First-principles data

ZnIr2TiLa in I-4m2 by r2SCAN meta-GGA => volume-normalized absorption cross section of a small nanosphere in water (400–700 nm) 11 μm²/μm³, volume-normalized absorption cross section of a small nanosphere in water (700–1350 nm) 5.0 μm²/μm³
ZrSi2 in Pnma by r2SCAN meta-GGA => volume-normalized absorption cross section of a small nanosphere in water (400–700 nm) 10 μm²/μm³, volume-normalized absorption cross section of a small nanosphere in water (700–1350 nm) 3.9 μm²/μm³
ZnPtY2 in P2_1/m by r2SCAN meta-GGA => volume-normalized absorption cross section of a small nanosphere in water (400–700 nm) 29 μm²/μm³, volume-normalized absorption cross section of a small nanosphere in water (700–1350 nm) 5.3 μm²/μm³
GaHf2 in I4/mcm by r2SCAN meta-GGA => volume-normalized absorption cross section of a small nanosphere in water (400–700 nm) 15 μm²/μm³, volume-normalized absorption cross section of a small nanosphere in water (700–1350 nm) 7.9 μm²/μm³
Hf2AuZn in P4/mmm by r2SCAN meta-GGA => volume-normalized absorption cross section of a small nanosphere in water (400–700 nm) 22 μm²/μm³, volume-normalized absorption cross section of a small nanosphere in water (700–1350 nm) 6.6 μm²/μm³
Ni6MoTi in Pmm2 by r2SCAN meta-GGA => volume-normalized absorption cross section of a small nanosphere in water (400–700 nm) 7.8 μm²/μm³, volume-normalized absorption cross section of a small nanosphere in water (700–1350 nm) 3.0 μm²/μm³
Bi4BaO6Cl2 in I4/mmm by r2SCAN+rVV10 => volume-normalized absorption cross section of a small nanosphere in water (400–700 nm) 3.7 μm²/μm³, volume-normalized absorption cross section of a small nanosphere in water (700–1350 nm) 1.6 μm²/μm³
W3La4N10 in I4/mmm by r2SCAN meta-GGA => volume-normalized absorption cross section of a small nanosphere in water (400–700 nm) 8.6 μm²/μm³, volume-normalized absorption cross section of a small nanosphere in water (700–1350 nm) 4.8 μm²/μm³